First-principles data

Compound & Space group & System & Method & Remark & Result \\
\hline
tetragonal Mg6IrZn & I4/mmm & Pt-for-Ir substitution, 11.1% Pt-doped & LDA & - & density of states within about 0.4 eV of the Fermi level 0.311 states/eV per atom \\
monoclinic YRh2NiB & P2/m & - & HSE06 & - & density of states within about 0.4 eV of the Fermi level 0.078 states/eV per atom \\
tetragonal HfZr3NbN5 & I4mm & - & r2SCAN & - & lattice constant a 3.203 Å; lattice constant c 22.84 Å \\
Au3Ag3In2 & P3m1 & - & HSE06 & doubtful & density of states within about 0.2 eV of the Fermi level 0.288 states/eV per atom \\
hexagonal dihafnium silicide & P-62m & - & PBEsol & - & density of states within about 0.4 eV of the Fermi level 0.563 states/eV per atom; shear modulus (Hill average) 87.67 GPa; Young's modulus (Hill average) 219.4 GPa; elastic constant C11 267.6 GPa; elastic constant C12 86.09 GPa; elastic constant C13 103.6 GPa \\
rhombohedral Mg4NiCu2(0001) surface & R-3m & d_slab = 21.0 Å & r2SCAN & - & surface energy 0.87 J/m2 \\
monoclinic CoTi2S4(100) surface & C2/m & d_slab = 11.0 Å & HSE06 & - & calculated band gap 0.00 eV \\
triclinic CdAl2S3Se & P1 & Cl-for-Se substitution, 1/5 substitution & HSE06 & doubtful: it includes the strain energy of another functional's geometry & substitution energy 1.57 eV \\
CoNi3Cu2 & Pmn21 & (100) surface, 4.9 Å film & HSE06 & - & density of states within about 0.2 eV of the Fermi level 0.266 states/eV per atom; spin polarisation near the Fermi level 12.84 %; largest spin moment on one atom 2.242 μB \\
tetragonal Mn3FeAl4 & P4/mmm & neutral Mn-site vacancy (next to 8 Al and 6 Mn), 32-atom supercell, referenced to the pure elements & PET-OMat-S (machine-learned potential) & doubtful: it relaxed to a cell whose proportions differ from the given one's by over 8% & formation energy 1.31 eV \\
La3Al2I2 & P-1 & neutral Al vacancy (9-fold site), 28-atom cell, from the pure elements & PBEsol & - & formation energy 2.33 eV \\
orthorhombic barium orthosilicate & Pnma & Mg-for-Ba substitution (20-fold site), 1/8 substitution & DD-PBE0 & - & calculated widest gap near the Fermi level 6.482 eV; calculated gap between filled and empty levels 6.482 eV \\